Calculated properties

- SnPbTe₂ (#129): DFT-LDA mean atomic volume 31.2 A^3/atom
- PtNiAl₂ (#4), (010) in-plane biaxial strain of -1.6%: DFT (PBE) mean atomic volume 13.5 A^3/atom
- MgZnO₂ (#59), (010) in-plane biaxial strain of +2%: DFT (PBEsol) static relative permittivity 20.1
- EuGeN₂ (#156), (0001) in-plane biaxial strain of +1%: DFT (PBEsol) lattice parameter a 3.508 Å, c lattice constant 5.820 Å, crystallographic density Dx 6.764 g cm⁻³, ⟨dNN⟩ 1.993 Å, shortest bond length from Eu to its first coordination sphere 2.257 Å, distance from europium to the furthest atom in its first coordination sphere 2.479 Å